First-principles data

When SrZn2O3 (Immm) is calculated with full matrix elements in PBEsol, on HSE06's bands, the hole mobility from full matrix elements is 14 cm²/(V s). When K2Se5 (C2/m) is calculated with r2SCAN+rVV10, the shear modulus is 12 GPa and the Young's modulus is 32 GPa. We ran r2SCAN on W3Y2O12(021) (C2/c) and found that its surface energy is 0.63 J/m². When the (0001) surface of Ge2W2Mo3N4Te6S2 (P3) is calculated with r2SCAN, the surface energy is 0.02 J/m². When BiCs3 (Fm-3m) is calculated with HSE06, the calculated least direct gap is 1.40 eV. We ran Boltzmann equation in PET-MAD, on a structure that the potential relaxed and DFT didn't on Hf2InNa2N4F (R-3m) (temperature: 300) and found that its mean lattice thermal conductivity at 300 K by the Boltzmann equation in a learned potential is 10.47 W/(m K), its lattice thermal conductivity in its best direction at 300 K by the Boltzmann equation in a learned potential is 14.72 W/(m K), its lattice thermal conductivity in its worst direction at 300 K by the Boltzmann equation in a learned potential is 1.96 W/(m K), its ratio of the best direction's lattice thermal conductivity to the worst's at 300 K by the Boltzmann equation in a learned potential is 7.51, its mean lattice thermal conductivity with one isotope of each element at 300 K by the Boltzmann equation in a learned potential is 10.52 W/(m K) and its mean width of the phonons, as a share of their frequency, at 300 K by the Boltzmann equation in a learned potential is 1.77 %. We ran HSE06 on HfLi2Cs2O4 (C2/m) and found that its volume is 19.4 Å³ per atom. When SnGaCsS4 (P2/c) is calculated with r2SCAN+rVV10, the density is 3.54 g/cm³, the energy above competing phases is 52 meV/atom and the cohesive energy is 3.70 eV/atom. In experiments on SnGaCsS4 (β, cubic), the density is 3.747 g/cm³ (calculated from X-ray cell). We ran r2SCAN on Mo3O7F2 (Cmcm) and found that its width of the clear window above the lowest plasmon is 1.04 eV, its width of the hyperbolic range of photon energy is 0.32 eV, its chroma C* is 25, its lightness L* is 52, its redness a* is 7 and its yellowness b* is 24. When V2OF9 (Cm) is calculated with r2SCAN+U+rVV10, the calculated band gap is 0.97 eV. We ran r2SCAN+rVV10 on wurtzite InP(11-20) (P6_3mc) and found that its surface energy is 0.77 J/m². In the lab, InP (F-43m) shows a surface energy of 0.86 J/m² ((110) face, fracture surface energy). When ordered Mg0.625Hg0.375 (P6_3/mcm) is calculated with r2SCAN, the ratio of the second-greatest to the greatest of the three principal plasma energies is 0.90, the share of sunlight that a flat surface absorbs is 19 %, the transmittance of daylight through a film 10 nm thick is 18 %, the plasmonic quality −ε1/ε2 at 555 nm is 1.33, the reflectance at 555 nm is 79 % and the contrast of the reflectance between polarisations at 555 nm is 2 points.